Computed values

When BaW2O6 (C2/m) (element: Ba) is calculated with r2SCAN, harmonic, the RMS displacement of Ba along one axis at 298 K (r2SCAN) is 0.099 Å.